Computed values

Within optB88-vdW, a (110)-oriented surface of HfIrSn (F4̄3m) (6.7 Å film) is found to have a mean density of states in a window of roughly ±0.2 eV centred on E_F of 1.069 states/eV per atom.

Within GGA-PBEsol, a Sb-for-Te substitution (Sb_Te) (4-fold site) in Cr₄VTe₈ (P3̄m1) (1 in 16) is found to have an a of 7.722 Å, a unit-cell edge length c of 5.897 Å, an average distance from the dopant site to its 4 nearest neighbors of 2.727 Å and a volumetric strain based on volume per atom of -0.692 %.

Within optB86b-vdW, Al substituting for P in Ag3PSe4 (Pmn21) (1 in 4) (remark: doubtful: it includes the strain energy of another functional's geometry) is found to have an energy of substitution of -1.31 eV.

Within PET-MAD-S 1.6 (machine-learned potential), a Pb-for-In substitution (PbIn) in Ni₂AuIn₂ (P4/mbm) (1 in 12) is found to have an energy of substitution of 0.80 eV.

Within GW (G₀W₀@r²SCAN), Cr substituting for Zn in Cu2ZnSnS4 (I-42m) (1 in 5) is found to have a calculated gap between the highest occupied and lowest unoccupied levels of 0.144 eV.

Within HSE, neutral Ti on the Ta site (TiTa) (site 1 of 2) in Ta₂TiC₃ (P3̄m1) (48-atom cell) is found to have a mean density of states in a window of roughly ±0.4 eV centred on E_F of 0.254 states/eV per atom.

layered LiMoO₂ (R3̄m) was studied in r²SCAN, where its mean atomic volume equals 8.9 Å^3/atom.

A neutral vacancy on the Mo sublattice (VMo) in Ta₃Mo (Fm3̄m) (32-atom cell) was studied in r²SCAN, where its mean density of states in a window of roughly ±0.4 eV centred on E_F equals 1.053 states/eV per atom.

Within GGA-PBEsol, NiPt₂I₉ (P321) is found to have a formation energy of -0.24 eV per atom.

Neutral interstitial B (Bᵢ) in SrZnB₂O₅ (C2) (27-atom cell, from the pure elements) was studied in GGA-PBEsol, where its formation energy equals 3.00 eV.

A (110)-oriented surface of VPd₂Au₂ (I4/mmm) (3.9 Å film) was studied in r²SCAN+SOC, where its surface formation energy equals 1.64 J m-2.

Within GGA-PBEsol, a neutral Pb vacancy (site 3 of 4) in Pb4SnZnTe6 (P1) (36-atom cell, from the pure elements) is found to have a formation energy of 1.54 eV.

Within HSE, a Zr-for-In substitution (ZrIn) in Nb₃In (Pm3̄n) (1 in 8) is found to have a mean density of states in a window of roughly ±0.4 eV centred on E_F of 0.905 states/eV per atom.

Within HSE06+D3(BJ), a Ga-for-Sn substitution (GaSn) (site 1 of 2) in HfSn₂PtSe₈ (P3m1) (1 in 6) (remark: doubtful) is found to have a calculated largest energy gap near the Fermi level of 0.643 eV.

Within PET-OMat-S (machine-learned potential), an Ag-for-Rh substitution (AgRh) in Ir₅Rh (Amm2) (1 in 6) is found to have an energy of substitution of 1.32 eV.

In experiments on undoped AlP (F-43m), the band gap is 2.45 eV (300 K). Within DFT-LDA, Br substituting for P in zinc-blende AlP (F-43m) (6.25% Br) is found to have a calculated largest energy gap near the Fermi level of 1.035 eV and a calculated gap between the highest occupied and lowest unoccupied levels of 0.000 eV.

A sheet of Bi5SbS3Te6 (Cm) (2 layers) was studied in r²SCAN+D3(BJ), where its m_e* equals 0.16 m_e.

Within GAM, the (110) surface of Ni2AgCu5 (Pmm2) (8.3 Å film) is found to have a mean density of states in a window of roughly ±0.2 eV centred on E_F of 0.528 states/eV per atom.

A (112̄0)-oriented surface of RbLiRuF₆ (P312) (5.3 Å film) was studied in HSE (remark: doubtful: the run may have ended in a false, metastable or unconverged electronic or spin state), where its conduction band minimum below the vacuum level equals 4.97 eV.

Within PBEsol+D3, a (100)-oriented surface of Ca₂ZnNAs (P2₁/m) (19.0 Å film) is found to have a conduction band minimum below the vacuum level of 1.16 eV.

Within r²SCAN+D3(BJ), neutral Ge on the Cu site (GeCu) (site 2 of 4) in Cu₉Al₂Ge (P4/mmm) (48-atom cell) is found to have a mean density of states in a window of roughly ±0.4 eV centred on E_F of 0.271 states/eV per atom.

An Al-for-Ga substitution (AlGa) in PdNiGa (P4/nmm) (1 in 8) was studied in HSE, where its energy of substitution equals -0.46 eV.

Pt₃ZnPbSb (Amm2) was studied in HSE, where its calculated VBM–CBM gap equals 0.00 eV.

Within r²SCAN+rVV10, an Ir-for-Hf substitution (IrHf) in cubic Hf₃N₄ (1 in 12) is found to have an energy of substitution of 7.54 eV.

The (010) surface of CuTiGe (Pnma) (9.5 Å film) was studied in vdW-DF3-opt2, where its mean density of states in a window of roughly ±0.2 eV centred on E_F equals 0.740 states/eV per atom.

A (001)-oriented surface of SrHN (Cmcm) (16.3 Å film) was studied in HSE, where its calculated direct gap E_g,dir equals 2.374 eV.

Within SOGGA, the (100) surface of In4SbTe3 (I4/mmm) (15.3 Å film) (remark: doubtful) is found to have a mean density of states in a window of roughly ±0.2 eV centred on E_F of 0.413 states/eV per atom.

Ba₂SrGa (P4/mmm) was studied in HSE (remark: doubtful: it includes the strain energy of another functional's geometry), where its formation energy equals -0.20 eV per atom.

Within GGA-PBEsol, Fe₂Pt₄Ni₃ (C2/m) is found to have a mean density of states in a window of roughly ±0.2 eV centred on E_F of 1.074 states/eV per atom, a spin polarization ratio near the Fermi energy of -44.71 %, a modulus of rigidity (Hill average) of 100.2 GPa, a Hill Young's modulus E_H of 264.1 GPa, a maximum local spin moment of 3.006 Bohr magnetons and a VRH Poisson's ratio of 0.318.

A (001)-oriented surface of TiTa₂W₂Mo₄ (C2/m) (13.4 Å film) was studied in HSE, where its mean density of states in a window of roughly ±0.2 eV centred on E_F equals 0.538 states/eV per atom.

An As-for-Ge substitution (AsGe) in WGe₂ (I4/mmm) (1 in 18) was studied in HSE, where its mean density of states in a window of roughly ±0.4 eV centred on E_F equals 0.173 states/eV per atom.

Within TASK, Na₃CuHg₂Ge₂S₈ (C2) (remark: doubtful) is found to have a harmonic mean of the directional hole effective masses of 1.303 m_e.